Simulation summary

ωB97M-V/SMD//B3LYP-D4 run on intermediate that forms as HF cleaves the Ge–Se bond of an aqueous GeH2(OH)-SeGeH3 cluster representing GeSe, 3 further explicit waters, etchant at 1 mol/L, associative path; at this point: adduct finished: Ge-Se Wiberg bond order (bond to the leaving group) = 0.66, net atomic charge of the germanium centre from intrinsic atomic orbitals = 0.98 e, IAO partial charge of the leaving selenium atom = -0.59 e, Ge-F Wiberg bond order (new bond) = 0.36